Simulation summary

Q: What does DFT-r2SCAN give for Mg8PtCu2 (C2/m)?
A: The average QTAIM charge of Mg is 1.42 e, the average QTAIM charge of Pt is -4.45 e and the average QTAIM charge of Cu is -3.47 e.